formula; symmetry; system; theory; remark; result
reactant complex of the gas-phase oxidative addition Ir(C2H4)Cp + NH3 → IrH(C2H4)(NH2)Cp; -; spin-zero state; r2SCAN-D4//ωB97X-D3(BJ); not checked against measurements; relative enthalpy at 298 K (vs. separated reactants) -115.9 kJ/mol
gas-phase reaction Ge(C5Me5)2 → Ge(C5Me5) + C5Me5; -; -; ωB97M(2)//PBE0-D3(BJ); not checked against measurements; bond dissociation energy at 298 K (as an enthalpy) 260.0 kJ/mol
2×1-reconstructed Si₀.₅Ge₀.₅(100) surface, one H per dimer atom; -; etch step Cl2(g) → Cl (on a further Si) + Cl (on a further Si), with the surface's Ge-Si and Ge-Si parted (the first reaction of Cl2 near the Ge-Ge back bond of (*Ge)2(*SiH)GeH), simulation cell with a 1.22 nm² cross-section parallel to the surface; transition-state theory on r2SCAN+rVV10; "this method missed its lab check on barriers; a lower path may exist; another bond may react more easily; one random arrangement of the alloy; the path was followed in a higher electronic state"; "log10 of the reaction rate per free site (s⁻¹) from the gas at 1 Torr and 25 °C 2.5; log10 of the reaction rate per free site (s⁻¹) from the gas at 1 Torr and 250 °C 2.6; log10 of the reaction rate per free site (s⁻¹) from the gas at 1 Torr and 600 °C 2.8; log10 of the rate constant (s⁻¹) from the adsorbed state at 25 °C 7.5; log10 of the rate constant (s⁻¹) from the adsorbed state at 250 °C 9.5; log10 of the rate constant (s⁻¹) from the adsorbed state at 600 °C 10.6"
alpha-Si₃N₄; -; interstitial Al (Alᵢ); DD-RSH-CAM; "a lower state may be missing; a charge may not be stable; this method missed its lab check"; "E(-3/-2) - E_VBM 5.58 eV; E_CBM - E(-3/-2) 1.68 eV"
underdense amorphous InGaZnO₄ of density 4.75 g/cm³; -; Zn atom (bonded to 4 O at 1.90 to 2.10 Å), no defects, quench #4; r2SCAN with semicore states; "such values missed their lab check; a learned potential made the glass"; QCC C_Q for Zn-67 16.3 MHz
MgHg₂; I4/mmm; structure optimized with r2SCAN; DFT (PBEsol); -; "ρ₀λ product along a (constant mean free path approximation) 11.6 ×10⁻¹⁶ Ω m²; (ρ₀λ)_c, constant mean free path 16.9 ×10⁻¹⁶ Ω m²; ρ0λ from the directionally averaged conductivity in the constant-mean-free-path approximation 13.0 ×10⁻¹⁶ Ω m²"
NMe3 adsorbed on bare β-Mo2N(001); -; undissociated, 0.69 molecules/nm²; r2SCAN+rVV10; the surface is metastable, as it has a lower form; "distortion energy of the surface on adsorption 0.13 eV; deformation energy of the adsorbate 0.06 eV; E_int between the deformed adsorbate and surface -1.68 eV; non-local dispersion part of the adsorption energy -0.46 eV"
substrate-free brookite-type TiO₂ film ((001) orientation, 6 cation layers); -; orientation given for a 9.2 × 5.4 × 5.1 Å bulk cell, each surface carrying 2 adsorbed HF per 50 Å²; r2SCAN+rVV10; "not checked against measurements; sensitive to the arrangement of H; the k-mesh can miss a band edge"; "IP (average of both sides) 7.97 eV; average electron affinity (EA) of the top and bottom surfaces 5.25 eV; calculated bandgap energy (counting any surface states) 2.72 eV"
antipolar Pbca polymorph of Hf₀.₅Zr₀.₅O₂ co-substituted with gadolinium (12.5% of metal sites) and silicon (6.25% of metal sites) and compensated by oxygen vacancies (3.12% of oxygen sites); -; unstressed, disorder represented by a single Hf₁₃Zr₁₃Gd₄Si₂O₆₂ quasirandom cell; r2SCAN+rVV10; -; "average Bader charge of Gd 2.21 e; average Bader charge of Hf 2.72 e; average Bader charge of Zr 2.68 e; average Bader charge of Si 3.30 e; average Bader charge of O -1.38 e"
the gas-phase reaction Pb(OEt)2 → Pb(OH)(OEt) + C2H4; -; -; transition-state theory on CCSD(T)//PBE0-D3(BJ); not checked against measurements; "log10 of the HPL rate constant k∞ in s⁻¹ at 200 °C -14.6; log10 of the HPL rate constant k∞ in s⁻¹ at 300 °C -9.6; log10 of the HPL rate constant k∞ in s⁻¹ at 400 °C -6.1"
gas-phase electron–(CF₃)₂CHOH collision process yielding the (CF₃)₂COH⁺ fragment ion, a neutral H atom and 2 free electrons; -; parent molecule: hexafluoroisopropanol; CCSD(T)//ωB97X-D3(BJ); -; reaction threshold energy from thermochemistry at 0 K 12.84 eV
the reaction SiH2Br2* → SiHBr2* + H* on Mo(321); -; -; harmonic transition-state theory on RPBE//rev-vdW-DF2; "the path may rise further; it probably has a faster way to split; only an estimate, as no saddle converged; a reactant or product has no intact minimum"; "log10 k_fwd (s⁻¹) at 200 °C 10.4; log10 k_fwd (s⁻¹) at 300 °C 10.8; log10 k_fwd (s⁻¹) at 400 °C 11.1; log10 of the fraction of gas-phase collisions with the surface that lead to reaction at 300 °C -5.5"
ZnO; -; N-on-O substitution (N_O), charge +1, spin 1, about C1 symmetry, nucleus: O with 4 Zn at 1.96 to 1.99 Å, 3.15 Å from the atom with the most spin; HSE06 hybrid DFT; this charge is never the stable one; net p-electron spin within the atom's projector augmented-wave sphere 0.035 electrons
yttrium-doped wurtzite AlN (16.7% of cation sites); -; (0001) film under +3% biaxial strain, one quasirandom Al₄₀Y₈N₄₈ supercell, lowest of the unconstrained polarization-reversal paths found, 48 f.u. reversed; r2SCAN+rVV10; -; "transition-state volume per cation 23.80 Å³; lattice parameter ratio c/a of the transition-state structure 1.501; calculated bandgap energy (at the transition state) 3.19 eV"
an interstitial O2 molecule in amorphous In-Ga-Zn oxide (In:Ga:Zn = 4:1:1); -; at a site beside a void where it rests at charge 0 as a triplet O2 molecule, with O bonded to no metal, and O bonded to In at 2.59 Å; HISS; "a learned potential made the glass; not checked against measurements, and a related check on crystals missed; one site in one model"; "E_CBM - E(-2/0) 0.92 eV; E_CBM - E(-1/0) 1.26 eV; E_CBM - E(-2/-1) 0.57 eV"
bare monoclinic HfO2(001); -; ordered monolayer of the amine C12H27N (R-NH2 → RNH2*, R = dodecyl), 3.79 molecules per nm², 1 per cell; optB88-vdW on rev-vdW-DF2 geometries; not checked against measurements; grafting energy per molecule from the vapour onto the ungrafted surface (favourable when negative) -2.98 eV
amorphous In-Ga oxide (In:Ga = 1:5); -; "O atom (bonded to 3 Ga; 2.99 Å from the defect) at an O vacancy holding one H (charge -1; as H on metal; the missing O was bonded to 1 In and 2 Ga; nearest metals Ga at 1.9 Å, In at 2.0 Å, Ga at 2.4 Å, Ga at 3.4 Å and Ga at 3.6 Å)"; LAK on r2SCAN geometries; "such values missed their lab check; a learned potential made the glass; metals trap two of the electrons, and in HSE06 such forms are almost never as stable as charge +1"; ¹⁷O NMR quadrupolar coupling parameter C_Q 4.54 MHz
gas-phase reaction ZrCl3(OSiMe3) → ZrCl3 + OSiMe3; -; -; a collision-limit estimate on CCSD(T)//PBE0-D3(BJ); not checked against measurements; "log10(k∞,max/s⁻¹) at 200 °C -43.5; log10(k∞,max/s⁻¹) at 300 °C -32.5; log10(k∞,max/s⁻¹) at 400 °C -24.8"
Si(111) surface with each topmost Si atom capped by one CH₃; -; "B atom (in BF2; bonded to 2 F, and to C of the surface) of reacted BF3 (split into CH3BF2 (with CH3 from the slab, with no bond to the surface) and F (on Si)), coverage 0.87 × 10¹⁴ cm⁻²"; r2SCAN on r2SCAN+rVV10 geometries; other products may be lower; net Bader charge of the boron atom in the ground state 2.29 e
hydroxylated bixbyite In2O3(111), with 3.4 bridging OH per nm², after adsorbing 4.5 HF per nm²; -; reaction HF(g) → HF(surface, split or whole), 1.78 nm² cell; HSE06//r2SCAN+rVV10; "not checked against measurements; a rebuilt layer, which a real surface needn't reach"; "average ΔE of reaction over the coverage range from zero to the present coverage -1.20 eV; mean reaction energy between 3.4 nm⁻² and this coverage -0.87 eV"
Si3Ge (P-4m2) with Ga on 1.04% of the Si sites (3.8×10²⁰ cm⁻³); -; ordered alloy, periodic array of neutral dopants, site beside 2 Si and 2 Ge, at the undoped r2SCAN lattice, site symmetry mm2, no spin-orbit coupling; r2SCAN meta-GGA; not checked against measurements; calculated EC − EV of the undoped host 0.553 eV
gas-phase reaction CH3C(O)NCH2 → CH2NCO + CH3; -; -; optB88-vdW//PBE0-D3(BJ); -; reaction enthalpy at 298 K 264.3 kJ/mol
one Ru interstitial in porous carbon-doped oxide (SiCOH) with a methyl-to-Si ratio of 2/3; -; EF at midgap; DD-PBE0 on r2SCAN geometries; "not checked against measurements; the glass is a bond-switching model"; energetically favored charge state 1 e
monoclinic HfO₂(010) sandwiched between TiN(001) electrodes with an excess of 3.7 O atoms/nm²; -; "O atom (bonded to 1 Ti at 1.95 Å and 2 Hf at 2.12 to 2.21 Å; 3.1 Å from the defect's centre; 2.1 Å into the monoclinic HfO2(010) from the electrode's outer plane) at C on N's site (in the electrode's outer plane) in a stack"; r2SCAN meta-GGA; one small model of the interface; "ground-state net Bader charge on the oxygen atom -1.30 e; occupancy gain of the atom carrying the core hole (states within about ±1 eV of EF) 0.00"